* ordered Ga₀.₅Al₀.₅N in No. 26, -2% strain applied along the [010] axis: DFT-PBEsol hole mass (harmonic mean over directions) 0.663 m_e, energy relative to the unstrained cell 4.067 meV/atom, uniaxial stress, positive in tension -5.915 GPa
* Sc2TaNbO8 in I-4, -1% biaxial strain in the (001) plane: DFT-r2SCAN hole mass (harmonic mean over directions) 1.740 m_e, energy relative to the unstrained cell 3.160 meV/atom, mean in-plane stress, positive in tension -4.753 GPa
* AgLi₇O₄ in No. 166: DFT-PBE hole mass (harmonic mean over directions) 2.101 m_e
* Ga3B3N5As in Cm: DFT-PBE (remark: doubtful) hole mass (harmonic mean over directions) 0.396 m_e